crystal; space group; case; method; result
ordered Cd0.5Hg0.5InAlO4; Pm, monoclinic; -; MACE-MPA-0 (machine-learned potential); "S-wave velocity of the polycrystalline material 2.334 km s⁻¹; Θ_D (elastic) 335.1 K"
CoFe2Ni(100); Pmma, orthorhombic; 3.5 Å slab; DFT (PBEsol); work function 4.73 eV